First-principles data

* gas-phase dissociative electron attachment e⁻ + MgH(iPr) → MgH⁻ + iPr: r²SCAN-D4//ωB97X-D3(BJ) (remark: not checked against measurements) thermodynamic threshold (T = 0 K) 1.11 eV
* first transition state in the aqueous cleavage of the Zr-N bond of Zr(OH)3-NH2 (a cluster model of the oxidised surface of a nitride of Zr) by HF2⁻, 3 further explicit waters, etchant at 1 mol/L, a path on which the metal first binds the new group; at this point: Zr-F forms: B3LYP-D4/C-PCM Zr–N distance to the leaving group 2.420 Å, magnitude of the imaginary wavenumber 116 cm^-1, length of the forming Zr–F bond 2.943 Å, bond angle between the attacking and departing groups 126 °
* the head-to-tail 90° domain wall on (101) in polar orthorhombic (Pca21) ZrO2, a twin that exchanges a and c, by the operation (c,b,a): GGA-PBEsol (remark: not checked against measurements) domain wall energy per unit area 353.7 mJ/m², barrier for rigid one-step wall motion, O staying in its cation tetrahedron 134.6 mJ/m², change in polarization across the wall, with oxygen staying in its cation tetrahedron 75.6 μC/cm2
* Pca2₁ HfO2 with 6.25% Eu on cation sites, compensated by vacancies on 1.56% of O sites, fully relaxed, one Hf30Eu2O63 special quasirandom structure (SQS), single-domain, x_1 along the long axis and x_3 along P, with P referenced to fluorite: LDA (remark: not checked against measurements) e33 piezoelectric coefficient -1.50 C/m², e31 piezoelectric coefficient -1.10 C/m², e32 piezoelectric coefficient -1.38 C/m², e15 piezoelectric coefficient -0.12 C/m², e24 piezoelectric coefficient 0.68 C/m²
* Hf(NH3) + Cl channel of gas-phase HfCl(NH3) dissociation: B2GP-PLYP-D3(BJ)//ωB97X-D3(BJ) (remark: not checked against measurements) bond strength (BDE, 0 K) 5.66 eV
* Si3N4, primary knock-on silicon atom, one simulation in a β-Si3N4-type supercell of 182 atoms at 0 K, 35.7 eV transferred to an atom bound to 4 nitrogen atoms, directed roughly 3° off [10-10] and 51° off the direction of a bonded atom, along a line passing 1.1 Å from the silicon atom 2.8 Å further on: r²SCAN molecular dynamics displacement of the primary knock-on atom from its lattice site at 3.59 fs 0.55 Å, displacement of the primary knock-on atom from its lattice site at 5.06 fs 0.76 Å, displacement of the primary knock-on atom from its lattice site at 7.39 fs 1.06 Å, displacement of the primary knock-on atom from its lattice site at 10.83 fs 1.47 Å, displacement of the primary knock-on atom from its lattice site at 16.9 fs 2.03 Å, displacement of the primary knock-on atom from its lattice site at 24.93 fs 2.53 Å
* bare Ru(0001), reaction [CH3O3S]* + Ru(EtCp)2 → EtCp* + [CH3O3S]Ru(EtCp)* (Ru(EtCp)2 = bis(ethylcyclopentadienyl)ruthenium) at a full inhibitor layer of methanesulfonic acid (bound by MeSO3H → CH3SO3* + ½ H2; 5.7 per nm²), 1.57 nm² cell, gas at 10 Pa: transition-state theory on r²SCAN+rVV10 (remark: not checked against measurements; a surface atom is drawn up, over an unknown barrier; an inhibitor lifts off the surface, over an unknown barrier; from a constrained structure, not a true saddle; includes a rearrangement of the surface; the final products' energy is unknown; with estimated vibrations) log10 of the net rate per site in s⁻¹ at 150 °C, ignoring competing reactions -84.6, log10 of the net rate per site in s⁻¹ at 250 °C, ignoring competing reactions -68.8, log10 of the net rate per site in s⁻¹ at 350 °C, ignoring competing reactions -57.9
* gas-phase reaction SiMe3(iPr) → SiHMe3 + propene: r²SCAN-D4//PBE0-D3(BJ) (remark: not checked against measurements) enthalpy of activation at 298 K (one step) 355.6 kJ mol⁻¹
* amorphous InGaZnO4 (a-InGaZnO4), Ga atom (with a share of the trapped electrons; neighbours O at 1.89, 1.96 and 1.96 Å; nearest metal Ga at 2.51 Å; 1.84 Å from the defect) at an O vacancy (charge 0; the missing O was bonded to 1 In and 2 Ga; nearest metals Ga at 1.6 Å, Ga at 1.8 Å, In at 2.3 Å, Zn at 2.9 Å and Zn at 3.0 Å): HSE06 ΔSCF on r²SCAN geometries (remark: not checked against measurements; a learned potential made the glass) Ga 2p XPS binding energy shift vs. the mean over Ga atoms in the defect-free film -0.30 eV
* SiH2F* → SiH2* + F* on the Si-terminated tetragonal WSi2(112) surface: harmonic transition-state theory on r²SCAN+rVV10//rev-vdW-DF2 (remark: the same calculation in rev-vdW-DF2 missed its lab check on barriers) log₁₀ of the forward rate constant k_f (s⁻¹) at 200 °C 3.9, log₁₀ of the forward rate constant k_f (s⁻¹) at 300 °C 5.3, log₁₀ of the forward rate constant k_f (s⁻¹) at 400 °C 6.3, log₁₀(k_−1/s⁻¹), reverse step, per site with θ = 1 for each reacting adsorbate, T = 300 °C 0.0
* amorphous SiO2 with 4.1 OH/nm², reaction [C4H7O2]* + Ru(tmm)(CO)3 → [C4H7O2]Ru(tmm)(CO)2* + CO (Ru(tmm)(CO)3 = tricarbonyl(trimethylenemethane)ruthenium) at a full inhibitor layer of butanoic acid (bound by nPrCOOH + OH* → C4H7O2* + H2O; 3.4 per nm²), less one molecule per cell,, lateral cell area: 1.45 nm²: r²SCAN+rVV10 (remark: an unconfirmed saddle; one patch of a glass that a learned potential made; the slab has a lower form) reacting Ru-O distance at the transition state 2.67 Å, reacting Ru-C distance at the transition state 2.72 Å
* SiH2Cl* dissociation to SiHCl* + H* on Si-terminated PtSi(011) (cell axes ordered b < a < c): optB88-vdW//rev-vdW-DF2 (remark: not checked against measurements) ΔE_r (each adsorbed species calculated separately) -0.27 eV